compound  symmetry  case  experiment  theory  remark  calculated band gap [eV]
tetragonal CaLaFe4Pb4  P4/mmm  -  -  MS-PBEl  -  0.0
orthorhombic ZnPb4SeTe4  Imm2  -  -  MS1  -  0.4
D019 Fe3Ge  P6_3/mmc  90° spiral spin structure  -  GGA-PBEsol  -  0.0
orthorhombic SrCuMnGe2  F222  I-4m2 ordered phase  -  r²SCAN  -  0.0
monoclinic ordered Hf0.5Zr0.5Mo2O8  C2/m  ε_[100] = +2%, uniaxial  -  GGA-PBEsol  -  2.9
monoclinic C16H10HgN4S4  C2  -  -  HSE06+D3  -  3.6
monoclinic ordered Sr0.5Ca0.5PdSn2Si  C2  keeping the SrCaPd2Ga4Si2 lattice  -  HSEsol  -  0.0
orthorhombic BeCd3Se2Te2  Pmm2  -  -  revM11  -  5.8
orthorhombic ordered Hf0.25Zr0.5Ti0.25O2  C222  (010) biaxial strain, ε_∥ = +3%, ε_⊥ = 0  -  HSE  -  4.2
orthorhombic UH2O4  Cmce  (100) biaxial strain, ε = +2%  -  DSH  -  6.1
monoclinic ScMnCl5  C2/c  90° spiral spin structure  -  LDA+U  doubtful: it relaxed to a cell whose proportions differ from the given one's by over 8%  3.1
monoclinic BaLaNiSbO6  Cm  at 2 gigapascals  -  HSE  -  4.1
cubic Mn3Ge  Pm-3m  ε_[001] = -3%, uniaxial  unstrained Mn3Ge (phase not stated): band gap = 0 eV (a metal, no gap)  TM  -  0.0
HgSnSeTe  P63mc  at 4.5 GPa  -  r2SCAN+rVV10  -  0.0
triclinic C9H6FNO3Se  P-1  keeping the C9H6FNO3S lattice  -  HSE06+D3  -  4.0
monoclinic LaAuAl  C2/m  -  -  HSEsol  -  0.0
monoclinic PbCdTe2  C2/m  keeping the PbZnTe2 lattice  -  HSE  -  0.7
triclinic Fe3As2O8  P-1  (001) biaxial strain, ε_∥ = +2%, ε_⊥ = 0  -  HSE  -  2.3
dimorphite (As4S3)  Pnma  +1% biaxial strain in the (001) plane, other dimensions held  -  HSE06+D3  -  3.0
rhombohedral Pt3AuBi8  R-3  -  -  GGA-PBEsol  -  0.0
orthorhombic MnAg6Pt2  Immm  spin-restricted  -  r²SCAN  -  0.0
orthorhombic ordered Cu2Cd0.5Hg0.5Br4  Amm2  -  -  r²SCAN  -  0.5
RhAs  Pnma  +0.8% uniaxial strain along [001]  unstrained RhAs (B31, Pnma): band gap = 0 eV (a metal, no gap)  r²SCAN  -  0.0
monoclinic GaAl2P3  Cc  ε_[100] = +1%, uniaxial  -  HSE  -  2.3